Calculated properties

| crystal | case | theory | remark | energy required to break the bond at T = 0 K [eV] |
|---|---|---|---|---|
| the gas-phase dissociation BMe2Et → BMeEt + CH3 | - | CCSD(T)//ωB97X-D3(BJ) | not checked against measurements | 4.39 |
| RhH + Cl channel of gas-phase RhHCl dissociation | - | r2SCAN-D4//ωB97X-D3(BJ) | not checked against measurements | 3.30 |
| the gas-phase dissociation ZnCl(OCH2CF3) → ZnCl + OCH2CF3 | - | ωB97M-V//ωB97X-D3(BJ) | not checked against measurements | 3.71 |
| dissociation of gaseous InCl3(PH3) into InCl3 and PH3 | - | r2SCAN-D4//ωB97X-D3(BJ) | not checked against measurements | 0.72 |
| BiBr + Br channel of gas-phase BiBr2 dissociation | - | ωB97M-V//ωB97X-D3(BJ) | not checked against measurements | 2.19 |
| the gas-phase dissociation SiH2(NH2)2 → SiH(NH2)2 + H | - | B2GP-PLYP-D3(BJ)//ωB97X-D3(BJ) | not checked against measurements | 3.88 |
| the gas-phase dissociation SiCl2(NCMe) → SiCl2 + MeCN | NCMe: acetonitrile | r2SCAN-D4//ωB97X-D3(BJ) | not checked against measurements | 0.51 |
| gas-phase dissociation SiH2(iPr) → SiH(iPr) + H | - | B2GP-PLYP-D3(BJ)//ωB97X-D3(BJ) | not checked against measurements | 2.89 |
| gas-phase dissociation SiBr(OMe)2 → SiBr(OMe) + OCH3 | - | B2GP-PLYP-D3(BJ)//ωB97X-D3(BJ) | not checked against measurements | 2.92 |
| the gas-phase dissociation AlOF → AlF + O | - | B2GP-PLYP-D3(BJ)//ωB97X-D3(BJ) | not checked against measurements | 4.19 |
| RhO + Cl channel of gas-phase RhOCl dissociation | - | B2GP-PLYP-D3(BJ)//ωB97X-D3(BJ) | not checked against measurements | 3.25 |
| gas-phase dissociation MgH(OEt) → Mg(OEt) + H | - | ωB97M-V//ωB97X-D3(BJ) | not checked against measurements | 3.09 |
| gas-phase dissociation BCl3(NCMe) → BCl2(NCMe) + Cl | NCMe: acetonitrile | PBE0-D3(BJ)//ωB97X-D3(BJ) | not checked against measurements | 3.48 |
| dissociation of gaseous GeCl(NH2) into GeCl and NH2 | - | CCSD(T)//ωB97X-D3(BJ) | not checked against measurements | 3.78 |
| CHFCl + I channel of gas-phase CHFClI dissociation | - | PBE0-D3(BJ)//ωB97X-D3(BJ) | not checked against measurements | 2.01 |
| ScCl + O channel of gas-phase ScOCl dissociation | - | CCSD(T)//ωB97X-D3(BJ) | not checked against measurements; a ground state's spin is unsure | 7.11 |